O3 adsorbed on Ru(0001) precovered with 1.3 dmpd per nm², 1.59 nm² cell, dmpd: 2,4-dimethylpentadienyl | rev-vdW-DF2 (remark: includes a transfer of charge that depends on the cell, and is probably overstated; an adsorbed state may be short-lived; only a state on top of the layer, and a chemisorbed one may have been missed; it may split as it lands) | q$_{Bader}$(ads) -0.54 e | Δφ on adsorption 0.96 eV | harmonic ν$_{max}$ of the adsorbate 1009 cm^-1
Ir(CF$_3$C(O)CC(CF$_3$)O)(CO)$_2$* on Ir(100) | rev-vdW-DF2 | q$_{Bader}$(ads) -0.86 e | ΔΦ upon adsorption (1 adsorbate per 1.86 nm²) 0.15 eV | harmonic ν$_{max}$ of the adsorbate 2034 cm^-1
Rh(100) with adsorbed CH$_2$C(O)CHCC | rev-vdW-DF2 | q$_{Bader}$(ads) -0.86 e | ΔΦ upon adsorption (1 adsorbate per 1.16 nm²) -0.30 eV | harmonic ν$_{max}$ of the adsorbate 3097 cm^-1
CH$_3$ on Si-terminated tetragonal WSi$_2$(112) with 9.6 CO nm⁻² preadsorbed, surface cell area 1.24 nm² | rev-vdW-DF2 (remark: the surface itself rearranges; the layer rearranges into a lower form than its reference; the layer has a lower arrangement that the search missed; the search may have missed a lower arrangement of the layer; may include a further rebuilding of the surface; the layer is metastable) | q$_{Bader}$(ads) -0.55 e | Δφ on adsorption -0.24 eV | harmonic ν$_{max}$ of the adsorbate 3070 cm^-1